Q: What does r²SCAN+rVV10 give for zinc blende Zn0.67Mg0.33O with Hf on 4.17% of the cation sites and compensating vacancies on 4.17% of the cation sites (stress-free, one quasi-random Zn28Mg16Hf2O48 cell)?
A: The ECN of Zn is 3.9, the mean interatomic distance from Zn to its bonded neighbors is 1.968 Å, the ECN of Mg is 3.9, the mean interatomic distance from Mg to its bonded neighbors is 1.955 Å, the ECN of Hf is 4.4 and the mean interatomic distance from Hf to its bonded neighbors is 2.017 Å.

Q: What does r²SCAN+rVV10 give for wurtzite ZnO alloyed with Mn at 4.17% of the cation sites (fully relaxed, single Zn46Mn2O48 SQS)?
A: The ECN of Zn is 4.0, the mean interatomic distance from Zn to its bonded neighbors is 1.967 Å, the ECN of Mn is 4.0, the mean interatomic distance from Mn to its bonded neighbors is 2.030 Å, the ECN of O is 4.0 and the mean interatomic distance from O to its bonded neighbors is 1.969 Å.

Q: What does r²SCAN+rVV10 give for layered hexagonal (held flat) Zn0.67Mg0.33O with Al on 8.33% of the cation sites and compensating vacancies on 4.17% of the cation sites (stress-free, one quasi-random Zn26Mg16Al4O48 cell)?
A: The ECN of Zn is 4.6, the mean interatomic distance from Zn to its bonded neighbors is 2.031 Å, the ECN of Mg is 4.6, the mean interatomic distance from Mg to its bonded neighbors is 2.015 Å, the ECN of Al is 4.4 and the mean interatomic distance from Al to its bonded neighbors is 1.843 Å.